Simulation summary

- Sr2Ga3Ge in Pmm2: r²SCAN states at the Fermi level 0.26 per eV per atom
- CaYIr4 in F-43m: r²SCAN states at the Fermi level 0.89 per eV per atom